Computed values

amorphous In2O3, O atom (bonded to 4 In at 2.10 to 2.31 Å) (the lower in coupling of 2 such), defect-free, quenched sample 5 | LAK on r²SCAN geometries (remark: such values missed their lab check; a learned potential made the glass) | ¹⁷O quadrupolar coupling constant C_Q: 2.23 MHz
V2N (P-31m), Os on V's site, rich limits set by the pure elements or spontaneous vacancies, ignoring other compounds | PBEsol on r²SCAN geometries (remark: not checked against measurements) | heat of solution of bulk osmium at the V-rich limit: 2.46 eV | heat of solution of bulk osmium at the N-rich limit: 0.78 eV
clean α-Al2O3(0001), reaction Al* + 3 HCl(g) + PEt3(g) → Al vacancy holding 3 H + AlCl3(PEt3)(g) at a top Al atom (originally bonded to 3 O), 1.37 nm² cell | rev-vdW-DF2//r²SCAN+rVV10 (remark: not checked against measurements) | overall reaction energy per atom removed: -2.83 eV
aqueous cleavage of the Ge-Ge bond of Ge(OH)-Ge at a corner of a ten-atom cage cut from germanium and capped with H, as on a (111) face (a cluster model of germanium) by water, 3 further explicit waters, in pure water, associative path | r²SCAN-D4/SMD//B3LYP-D4 (remark: this method missed its lab check; in ωB97M-V/SMD it lies below a neighboring minimum, so is no barrier from that side) | first transition-state Gibbs energy referenced to infinitely separated reactants (germanium–oxygen bond formation and 2 hydrogen transfers, 25 °C): 108.8 kJ mol⁻¹ | free energy of the H-transfer transition state TS3 relative to the isolated reactants at 25 °C: 119.2 kJ mol⁻¹ | G(TS4) − G(separated reactants) for H transfer at 25 °C: 120.5 kJ mol⁻¹